DFT results

A Zr_B center in BN in F4̄3m, no. 216 (neutral charge state, 1 unpaired electron, defect concentration 1 × 10²⁰ cm⁻³) was studied in r2SCAN + T-matrix and Boltzmann transport (remark: this method missed its lab check; leaves out scattering by the defect's spin or reorientation; the force constants are rough), where its lattice thermal conductivity at 300 K (free paths limited by boundaries to 20 nm) equals 52.2 W/(m K), its lattice thermal conductivity at 300 K (free paths limited by boundaries to 100 nm) equals 117 W/(m K) and its lattice thermal conductivity at 300 K (free paths limited by boundaries to 1000 nm) equals 181 W/(m K). Within HSE06 (partly with r2SCAN force constants) + T-matrix and Boltzmann transport, a Ni_Al center in w-AlN (q = -1, S = 2/2, n_def = 1×10²⁰ cm⁻³, without phonon–carrier scattering, orientational average) (remark: the same calculation in r2SCAN missed its lab check on dopants that give free carriers; leaves out scattering by the defect's spin or reorientation; from a small supercell, whose images affect the defect strongly; the force constants are rough) is found to have a lattice thermal conductivity at 300 K (with only the defect's mass change) of 218 W/(m K). A Zn_C center in cubic diamond (C) (charge state 0, 2 unpaired spins) was studied in PBEsol (partly with r2SCAN force constants) + T-matrix and Boltzmann transport (remark: the same calculation in r2SCAN missed its lab check; leaves out scattering by the defect's spin or reorientation; rough, as it's largely extrapolated to long waves; rough, as its spin state depends on the k-points), where its lattice thermal conductivity at 300 K (1e21 defects/cm³) equals 46.8 W/(m K). Within PBEsol (partly with r2SCAN force constants) + T-matrix and Boltzmann transport, an As_Hf center in monoclinic HfO₂ in P2₁/c, no. 14 (q = +1, defect density 1×10²⁰ cm⁻³, without phonon-carrier scattering, orientational average) (remark: the same calculation in r2SCAN missed its lab check on dopants that give free carriers; the host's anharmonic force constants fit less well than usual) is found to have a lattice thermal conductivity at 300 K (with only the defect's mass change) of 12.6 W/(m K).